{"formula": "O vacancy with added F near the amorphous Al2O3/amorphous SiO2 interface", "case": "1.2 Å into the a-Al2O3 from interface 2", "xc": "HSE06", "remark": "one site in one model; not checked against measurements", "binding energy (positive if bound) relative to interstitial F 4.7 Å into the amorphous SiO2 (Fermi level at the CBM of amorphous Al2O3) [eV]": -1.74}
{"formula": "bare monoclinic-phase HfO2 (001) substrate", "case": "Cl atom (bonded to Hf, and to Hf of the surface; one of 2 alike) of intact adsorbed HfCl4, 0.95 nm⁻² coverage", "xc": "r²SCAN ΔSCF on r²SCAN+rVV10 geometries", "remark": "not checked against measurements; the surface is metastable, as it has a lower form; partly dissociated, with a bond stretched by over 18%; a bond of the surface opens", "core-level Cl 2p3/2 binding-energy shift (relative to Cl bonded to Hf in gaseous HfCl4) [eV]": -1.94, "initial-state part of the Cl 2p3/2 shift (relative to Cl bonded to Hf in gaseous HfCl4) [eV]": -0.71, "final-state (screening) part of the Cl 2p3/2 shift (relative to Cl bonded to Hf in gaseous HfCl4) [eV]": -1.23}